First-principles data

| Formula | Case | Method | Remark | Stable charge state with the Fermi level at the VBM of monolayer MoS2 [e] | Most stable charge state for EF at the CBM of single-layer MoS2 [e] |
|---|---|---|---|---|---|
| O vacancy near the interface of amorphous SiO2 on monolayer MoS2 | 1.8 Å into the amorphous SiO2 from interface 1 | HISS | one site in one model; shallow levels aren't counted; includes a wider rearrangement of the stack | 2 | 0.00 |
| sulfur vacancy with an added hydrogen atom near the interface of amorphous HfO2 deposited on monolayer MoS2 | 1.5 Å into the monolayer MoS2 from interface 1 | HSE06+D3(BJ) | one site in one model; shallow levels aren't counted; the passivant doesn't stay bonded at the defect; its depth differs with its charge; a broken-symmetry spin state | 1 | -1 |